## the reaction Ir(Cp)* + H* → Ir* + CpH* on Ir(100)
harmonic transition-state theory on r²SCAN+rVV10//rev-vdW-DF2 results
remark: the same calculation in rev-vdW-DF2 missed its lab check on barriers; only an estimate, as no saddle converged
log10 of the forward rate constant in s⁻¹ at 200 °C, per site at unit coverages: -13.8
log10 of the forward rate constant in s⁻¹ at 300 °C, per site at unit coverages: -9.2
log10 of the forward rate constant in s⁻¹ at 400 °C, per site at unit coverages: -6.0
common logarithm of the rate constant of the back reaction in s⁻¹ per site, at 300 °C and unit coverages: -0.8

## bond-breaking step MoO2F2* → MoOF2* + O* on oxygen-precovered molybdenum (110), 10.7 O nm⁻², 1.12 nm² cell
harmonic transition-state theory on optB88-vdW//rev-vdW-DF2 results
remark: the same calculation in rev-vdW-DF2 missed its lab check on clean surfaces' barriers; the layer rearranges into a higher form than its reference, and a lower one may exist; the layer has a lower arrangement that the search missed; the barrier may be far too high, as the path may not begin at the reactant's lowest pose
log10 of the forward rate constant in s⁻¹ at 200 °C: 3.2
log10 of the forward rate constant in s⁻¹ at 300 °C: 4.9
log10 of the forward rate constant in s⁻¹ at 400 °C: 6.0

## reaction Al(iPr-amd)(CH3)2* → Al(iPr-amd)(CH3)* + CH3* on Al/Cu-terminated η2-CuAl(001) (axes b < c < a), iPr-amd: N,N'-diisopropylacetamidinate
harmonic transition-state theory on RPBE//rev-vdW-DF2 results
remark: the reactant is unbound in this method, so this means little
log10 of the forward rate constant in s⁻¹ at 200 °C: 13.0
log10 of the forward rate constant in s⁻¹ at 300 °C: 13.1
log10 of the forward rate constant in s⁻¹ at 400 °C: 13.1

## reaction Co(EtCp)2* → Co(EtCp)* + (EtCp)* on Si-terminated CoSi2(111) precovered with 8.1 H per nm², 1.49 nm² cell
harmonic transition-state theory on RPBE//rev-vdW-DF2 results
remark: the layer has a lower arrangement that the search missed; the saddle is mainly another motion than the bond's breaking; may be too fast, as any rise to the separated fragments isn't counted
log10 of the forward rate constant in s⁻¹ at 200 °C: -2.5
log10 of the forward rate constant in s⁻¹ at 300 °C: 0.4
log10 of the forward rate constant in s⁻¹ at 400 °C: 2.4

## the reaction SiClF3* → SiClF2* + F* on Si/Ti-terminated Ti5Si3(0001)
harmonic transition-state theory on rev-vdW-DF2 results
remark: this method missed its lab check on barriers; the program warned about an electronic state; the barrier may be too low, as DFT didn't follow the whole path
log10 of the forward rate constant in s⁻¹ at 200 °C: 11.8
log10 of the forward rate constant in s⁻¹ at 300 °C: 12.0
log10 of the forward rate constant in s⁻¹ at 400 °C: 12.1
common logarithm of the rate constant of the back reaction in s⁻¹ per site, at 300 °C and unit coverages: -1.1
log10 of the reaction probability per incident gas molecule at 300 °C: 0.0

## reaction Cu(iPr-amd)* → Cu(CH3CH(CH2)NC(CH3)NCH(CH3)CH3)* + H* on Al-terminated θ-CuAl2(001) precovered with 16.4 H per nm², 1.83 nm² cell, iPr-amd: N,N'-diisopropylacetamidinate
harmonic transition-state theory on optB88-vdW//rev-vdW-DF2 results
remark: the same calculation in rev-vdW-DF2 missed its lab check on clean surfaces' barriers; the surface itself rearranges; the layer rearranges into a higher form than its reference, and a lower one may exist; may include a further rebuilding of the surface; may be too fast, as any rise to the separated fragments isn't counted
log10 of the forward rate constant in s⁻¹ at 200 °C: -7.2
log10 of the forward rate constant in s⁻¹ at 300 °C: -3.8
log10 of the forward rate constant in s⁻¹ at 400 °C: -1.4

## reaction Ni(EtCp)2* → Ni(cyclo[C(CHCH3)CHCHCHCH])(EtCp)* + H* on Ni/Si-terminated NiSi(111) precovered with 2.6 N(CH3)2 per nm², 1.54 nm² cell
harmonic transition-state theory on rev-vdW-DF2 results
remark: this method missed its lab check on clean surfaces' barriers; may be too fast, as any rise to the separated fragments isn't counted
log10 of the forward rate constant in s⁻¹ at 200 °C: 3.3
log10 of the forward rate constant in s⁻¹ at 300 °C: 5.1
log10 of the forward rate constant in s⁻¹ at 400 °C: 6.4

## reaction HfH(cyclo[CCHCHCHCH])Cp(NH)Cl* → HfH(cyclo[CCHCHCHCH])(NH)Cl* + (Cp)* on Hf/N-terminated HfN(100)
harmonic transition-state theory on r²SCAN+rVV10//rev-vdW-DF2 results
remark: the same calculation in rev-vdW-DF2 missed its lab check on barriers
log10 of the forward rate constant in s⁻¹ at 200 °C: -3.5
log10 of the forward rate constant in s⁻¹ at 300 °C: -0.6
log10 of the forward rate constant in s⁻¹ at 400 °C: 1.4
common logarithm of the rate constant of the back reaction in s⁻¹ per site, at 300 °C and unit coverages: -2.2

## the reaction NH3* → NH2* + H* on Rh(111) precovered with 1.9 (EtCp) per nm², 1.57 nm² cell
harmonic transition-state theory on RPBE//rev-vdW-DF2 results
log10 of the forward rate constant in s⁻¹ at 200 °C: 2.4
log10 of the forward rate constant in s⁻¹ at 300 °C: 4.3
log10 of the forward rate constant in s⁻¹ at 400 °C: 5.6
common logarithm of the rate constant of the back reaction in s⁻¹ per site, at 300 °C and unit coverages: 4.6
log10 γ (reaction probability per gas-phase collision with the surface, no blocking by the layer, 300 °C): -11.9

## the reaction Ru(CH2CHCH2)2(cod)* + O* → Ru(CH2CHCH2)2* + cyclo[CH(O)CH2CH2CHCHCH2CH2CH]* on Ru(0001) precovered with 7.5 O per nm², 1.59 nm² cell, cod: 1,5-cyclooctadiene
harmonic transition-state theory on optB88-vdW//rev-vdW-DF2 results
remark: the same calculation in rev-vdW-DF2 missed its lab check on clean surfaces' barriers; only an estimate, as no saddle converged; may be too fast, as any rise to the separated fragments isn't counted
log10 of the forward rate constant in s⁻¹ at 200 °C, per site at unit coverages: -22.5
log10 of the forward rate constant in s⁻¹ at 300 °C, per site at unit coverages: -16.0
log10 of the forward rate constant in s⁻¹ at 400 °C, per site at unit coverages: -11.4

## the reaction Al(C2H5)F* → Al(C2H5)* + F* on Al/Ru-terminated RuAl(110)
harmonic transition-state theory on r²SCAN+rVV10//rev-vdW-DF2 results
remark: the same calculation in rev-vdW-DF2 missed its lab check on barriers; the slab's lower magnetic state isn't used
log10 of the forward rate constant in s⁻¹ at 200 °C: 6.4
log10 of the forward rate constant in s⁻¹ at 300 °C: 7.7
log10 of the forward rate constant in s⁻¹ at 400 °C: 8.7
common logarithm of the rate constant of the back reaction in s⁻¹ per site, at 300 °C and unit coverages: 13.1

## surface reaction Ti(CH3)2* → Ti(CH3)* + CH3* on C54 TiSi2(131) (Si/Ti termination, a < b < c setting)
harmonic transition-state theory on r²SCAN+rVV10//rev-vdW-DF2 results
remark: the same calculation in rev-vdW-DF2 missed its lab check on barriers; the surface itself rearranges; no saddle was found on the path
log10 of the forward rate constant in s⁻¹ at 200 °C: 2.8
log10 of the forward rate constant in s⁻¹ at 300 °C: 4.8
log10 of the forward rate constant in s⁻¹ at 400 °C: 6.2
common logarithm of the rate constant of the back reaction in s⁻¹ per site, at 300 °C and unit coverages: 13.0

## reaction AlH2(EtCp)* → AlH(EtCp)* + H* on Al/Co-terminated CoAl(110)
harmonic transition-state theory on RPBE//rev-vdW-DF2 results
remark: an adsorbate's ring lies on the surface, and has nearly left its metal
log10 of the forward rate constant in s⁻¹ at 200 °C: 12.8
log10 of the forward rate constant in s⁻¹ at 300 °C: 12.9
log10 of the forward rate constant in s⁻¹ at 400 °C: 12.9
common logarithm of the rate constant of the back reaction in s⁻¹ per site, at 300 °C and unit coverages: 13.0

## step Ta(N(CH3)2)4(NH3)* → Ta(N(CH3)2)4(NH2)* + H* on the (10-11) facet of ε-TaN with N termination
harmonic transition-state theory on rev-vdW-DF2 results
remark: this method missed its lab check on barriers
log10 of the forward rate constant in s⁻¹ at 200 °C: 9.5
log10 of the forward rate constant in s⁻¹ at 300 °C: 10.1
log10 of the forward rate constant in s⁻¹ at 400 °C: 10.6
common logarithm of the rate constant of the back reaction in s⁻¹ per site, at 300 °C and unit coverages: -5.9

## reaction Ni(CH2CHCH2)(Cp)* → Ni(Cp)* + CH2CHCH2* on Ni-terminated δ-Ni2Si(100) (axes b < a < c) precovered with 5.7 CH3 per nm², 1.05 nm² cell
harmonic transition-state theory on r²SCAN+rVV10//rev-vdW-DF2 results
remark: the same calculation in rev-vdW-DF2 missed its lab check on clean surfaces' barriers; the layer rearranges into a higher form than its reference, and a lower one may exist; may be too fast, as any rise to the separated fragments isn't counted
log10 of the forward rate constant in s⁻¹ at 200 °C: -3.1
log10 of the forward rate constant in s⁻¹ at 300 °C: -0.4
log10 of the forward rate constant in s⁻¹ at 400 °C: 1.5
log10 γ (reaction probability per gas-phase collision with the surface, no blocking by the layer, 300 °C): -11.4

## the reaction CH2NH* → CH2* + NH* on Al-terminated NiAl(100)
harmonic transition-state theory on RPBE//rev-vdW-DF2 results
log10 of the forward rate constant in s⁻¹ at 200 °C: -0.2
log10 of the forward rate constant in s⁻¹ at 300 °C: 2.3
log10 of the forward rate constant in s⁻¹ at 400 °C: 4.1
common logarithm of the rate constant of the back reaction in s⁻¹ per site, at 300 °C and unit coverages: -2.5
log10 of the reaction probability per incident gas molecule at 300 °C: 0.0

## decomposition of surface-bound CH3CH2I to surface-bound CH2CH2I and hydrogen adatom on Co(0001)
harmonic transition-state theory on optB88-vdW//rev-vdW-DF2 results
remark: the same calculation in rev-vdW-DF2 missed its lab check on barriers; the path may rise further; only an estimate, as no saddle converged; a reactant or product has no intact minimum; further bonds break past the saddle
log10 of the forward rate constant in s⁻¹ at 200 °C: 9.3
log10 of the forward rate constant in s⁻¹ at 300 °C: 9.8
log10 of the forward rate constant in s⁻¹ at 400 °C: 10.1
log10 of the reaction probability per incident gas molecule at 300 °C: 0.0

## splitting of surface-bound Si3H8 into adsorbed SiH3SiH2SiH2 and one hydrogen adatom on the silicon-terminated (110) face of Mo3Si precovered with 8.9 chlorine atoms per square nanometer, 1.35 nm² cell
harmonic transition-state theory on rev-vdW-DF2 results
remark: this method missed its lab check on clean surfaces' barriers; the barrier may be too high, as the path starts above the reactants' lowest state; the saddle has no imaginary mode on a rigid slab; the layer rearranges into a higher form than its reference, and a lower one may exist; the barrier may be too low, as DFT didn't follow the whole path
log10 of the forward rate constant in s⁻¹ at 200 °C: -5.4
log10 of the forward rate constant in s⁻¹ at 300 °C: -2.6
log10 of the forward rate constant in s⁻¹ at 400 °C: -0.6
log10 γ (reaction probability per gas-phase collision with the surface, no blocking by the layer, 300 °C): -16.0

## reaction ScCp3* → ScCp2* + (Cp)* on Al/Sc-terminated Al3Sc(111) precovered with 2.5 CH3CH(CH2)CH3 per nm², 2.03 nm² cell
harmonic transition-state theory on optB88-vdW//rev-vdW-DF2 results
remark: the same calculation in rev-vdW-DF2 missed its lab check on clean surfaces' barriers; the barrier may be too high, as the path starts above the reactants' lowest state; only an estimate, as no saddle converged; may be too fast, as any rise to the separated fragments isn't counted
log10 of the forward rate constant in s⁻¹ at 200 °C: 5.4
log10 of the forward rate constant in s⁻¹ at 300 °C: 6.7
log10 of the forward rate constant in s⁻¹ at 400 °C: 7.5

## surface reaction SiBrCH3_ads → CH3_ads + SiBr_ads on Mo5Si3(110), Si termination
harmonic transition-state theory on r²SCAN+rVV10//rev-vdW-DF2 results
remark: the same calculation in rev-vdW-DF2 missed its lab check on barriers
log10 of the forward rate constant in s⁻¹ at 200 °C: -4.5
log10 of the forward rate constant in s⁻¹ at 300 °C: -1.4
log10 of the forward rate constant in s⁻¹ at 400 °C: 0.7
common logarithm of the rate constant of the back reaction in s⁻¹ per site, at 300 °C and unit coverages: 1.4

## reaction Zr(CH3O)* + H* → Zr* + CH3OH* on Al-terminated D023-ZrAl3(110)
harmonic transition-state theory on r²SCAN+rVV10//rev-vdW-DF2 results
remark: the same calculation in rev-vdW-DF2 missed its lab check on barriers; the saddle is only one stage's, and another may be higher; DFT didn't follow the whole path
log10 of the forward rate constant in s⁻¹ at 200 °C, per site at unit coverages: -12.7
log10 of the forward rate constant in s⁻¹ at 300 °C, per site at unit coverages: -8.3
log10 of the forward rate constant in s⁻¹ at 400 °C, per site at unit coverages: -5.3
common logarithm of the rate constant of the back reaction in s⁻¹ per site, at 300 °C and unit coverages: 9.1

## surface reaction Si2Cl6(ads) → SiCl2SiCl3(ads) + Cl(ads) on Co/Si-terminated CoSi(100) initially covered with PF3 at 3.4 per nm², 1.17 nm² cell
harmonic transition-state theory on RPBE//rev-vdW-DF2 results
remark: may be too fast, as any rise to the separated fragments isn't counted; the reactant is unbound in this method, so this means little
log10 of the forward rate constant in s⁻¹ at 200 °C: 11.1
log10 of the forward rate constant in s⁻¹ at 300 °C: 11.4
log10 of the forward rate constant in s⁻¹ at 400 °C: 11.6

## the reaction NiHCl* + H* → NiCl* + H2* on Ni(111)
harmonic transition-state theory on r²SCAN+rVV10//rev-vdW-DF2 results
remark: the same calculation in rev-vdW-DF2 missed its lab check on barriers
log10 of the forward rate constant in s⁻¹ at 200 °C, per site at unit coverages: 2.1
log10 of the forward rate constant in s⁻¹ at 300 °C, per site at unit coverages: 4.2
log10 of the forward rate constant in s⁻¹ at 400 °C, per site at unit coverages: 5.7
common logarithm of the rate constant of the back reaction in s⁻¹ per site, at 300 °C and unit coverages: 12.4